Al3BN2P2 (P-4m2), +0.8% biaxial strain in the (001) plane | HSE06 (remark: without LO-TO splitting) | highest phonon wavenumber at q = 0 (without LO–TO splitting): 738 cm^-1